Calculations on Ni3 Pd3 Pt2 (space group No. 71) with r2SCAN yield a states at the Fermi level per eV per atom of its element (Ni 3d) of 1.76, a states at the Fermi level per eV per atom of its element (Pd 4d) of 0.74 and a states at the Fermi level per eV per atom of its element (Pt 5d) of 0.86.